Task: estimate the HSEsol result for BaCa4Cd (space group P4/mmm, no. 123).
Answer: density of states within about 0.2 eV of the Fermi level 0.926 states/eV per atom, shear modulus (Hill average) 9.82 GPa, Young's modulus (Hill average) 24.99 GPa, elastic constant C11 30.58 GPa, elastic constant C12 9.91 GPa and elastic constant C13 14.99 GPa

Task: estimate the DFT (LDA) result for MgIr2In (space group Fm-3m).
Answer: volume 15.3 Å³/atom